Simulation summary

Ca2ZnO3 (P-3m1) was studied in r2SCAN+D4, where its mean electron mass equals 0.41 electron masses.

NaLiSrBr4 (Cm) was studied in r2SCAN+D3(BJ)-ATM, where its mean electron mass equals 0.37 electron masses.

Within GGA-PBEsol, BaZnBiH (P3m1) is found to have a mean electron mass of 0.04 electron masses.

TlCl2Br (Cm) was studied in r²SCAN, where its mean electron mass equals 0.55 electron masses.

Within mBJ, MgZnSe2 (R-3m) is found to have a mean electron mass of 0.28 electron masses.

Zn2OCl2 (P-3m1) was studied in rVV10, where its mean electron mass equals 0.28 electron masses.

Within DFT-LDA, Zr2Pt2GaSb (I-42d) (remark: doubtful) is found to have a mean electron mass of 0.95 electron masses.

Within GGA-PBEsol, Fr4Au4SeS3 (Imm2) is found to have a mean electron mass of 0.35 electron masses.

Lu2Cl3I3 (P-6) was studied in GGA-PBEsol (remark: doubtful), where its mean electron mass equals 0.71 electron masses.

Within GGA-PBEsol, Na2SrOsO6 (Fm-3m) is found to have a mean electron mass of 0.72 electron masses.

RbSnAs (R3m) was studied in mBJ, where its mean electron mass equals 0.13 electron masses.

Within r²SCAN, CuBi2F8 (C2/m) (remark: doubtful) is found to have a mean electron mass of 3.12 electron masses.

Ca2LaNbO6 (I4/m) was studied in GGA-PBEsol, where its mean electron mass equals 0.92 electron masses.

Within GGA-PBEsol, HfAuAl (F-43m) is found to have a mean electron mass of 0.31 electron masses.

Rb2CdF2I2 (I4/mmm) was studied in WC, where its mean electron mass equals 0.38 electron masses.

MgLa2SiO6 (C2/m) was studied in MS1, where its mean electron mass equals 0.71 electron masses.